Computed values

1. Ag3Bi3TiSe8 (R-3m): r²SCAN+rVV10 elastic constant C11 104 GPa, elastic constant C12 39.6 GPa, elastic constant C13 42.8 GPa, elastic constant C33 70.1 GPa, elastic constant C44 17.9 GPa, elastic constant C14 -7.3 GPa
2. anorpiment (As2S3): r²SCAN+rVV10 elastic constant C24 0.1 GPa, elastic constant C25 -1.3 GPa, elastic constant C26 0.2 GPa, elastic constant C34 2.4 GPa, elastic constant C35 0.1 GPa, elastic constant C36 0.9 GPa
3. La4YN4 (C2/m): r2SCAN meta-GGA elastic constant C44 53.3 GPa, elastic constant C55 55.0 GPa, elastic constant C66 53.4 GPa, elastic constant C15 2.8 GPa, elastic constant C25 -0.3 GPa, elastic constant C35 2.9 GPa
4. ScZn2Ga3 (Cmmm): r2SCAN meta-GGA elastic constant C44 56.7 GPa, elastic constant C55 53.4 GPa, elastic constant C66 54.4 GPa
5. Sc6Mg5Sb (Cmmm): r2SCAN meta-GGA elastic constant C11 117 GPa, elastic constant C12 -2.6 GPa, elastic constant C13 50.5 GPa, elastic constant C22 114 GPa, elastic constant C23 50.8 GPa, elastic constant C33 73.2 GPa
6. Ba2Au3Ga (Pmm2): r2SCAN meta-GGA elastic constant C11 52.4 GPa, elastic constant C12 35.7 GPa, elastic constant C13 32.9 GPa, elastic constant C22 87.9 GPa, elastic constant C23 51.5 GPa, elastic constant C33 88.3 GPa
7. Sc4BiP2 (Cmcm): r2SCAN meta-GGA elastic constant C11 157 GPa, elastic constant C12 62.3 GPa, elastic constant C13 44.5 GPa, elastic constant C22 113 GPa, elastic constant C23 64.0 GPa, elastic constant C33 139 GPa
8. K2Fe(SO4)2·2H2O (P-1): r²SCAN+U elastic constant C24 6.1 GPa, elastic constant C25 -0.7 GPa, elastic constant C26 -0.5 GPa, elastic constant C34 3.3 GPa, elastic constant C35 -4.7 GPa, elastic constant C36 -1.7 GPa
9. C28H28CuN14 (P-1): r²SCAN+rVV10 elastic constant C45 -3.3 GPa, elastic constant C46 -0.1 GPa, elastic constant C56 -3.2 GPa
10. Ca3Fe7Si6O24 (P1): r²SCAN+U elastic constant C45 -6.8 GPa, elastic constant C46 -0.3 GPa, elastic constant C56 0.1 GPa
11. LaMg10Pd2 (Fmmm): r2SCAN meta-GGA elastic constant C44 40.4 GPa, elastic constant C55 28.1 GPa, elastic constant C66 10.7 GPa
12. CoTe6O13 (P-1): r²SCAN+U elastic constant C11 87.2 GPa, elastic constant C12 28.6 GPa, elastic constant C13 28.4 GPa, elastic constant C22 93.6 GPa, elastic constant C23 22.7 GPa, elastic constant C33 92.9 GPa
13. Pd4Cu3Ga (I4/mmm): r2SCAN meta-GGA elastic constant C11 284 GPa, elastic constant C12 85.1 GPa, elastic constant C13 156 GPa, elastic constant C33 214 GPa, elastic constant C44 94.3 GPa, elastic constant C66 11.3 GPa
14. Cs2GeP4O13 (P-1): r2SCAN meta-GGA elastic constant C11 101 GPa, elastic constant C12 18.9 GPa, elastic constant C13 22.3 GPa, elastic constant C22 79.7 GPa, elastic constant C23 6.7 GPa, elastic constant C33 49.9 GPa
15. CdBeS2 (Pmc21): r2SCAN meta-GGA elastic constant C11 110 GPa, elastic constant C12 49.7 GPa, elastic constant C13 38.7 GPa, elastic constant C22 132 GPa, elastic constant C23 55.7 GPa, elastic constant C33 149 GPa
16. Sc6PTe5 (C2/m): r2SCAN meta-GGA elastic constant C46 7.8 GPa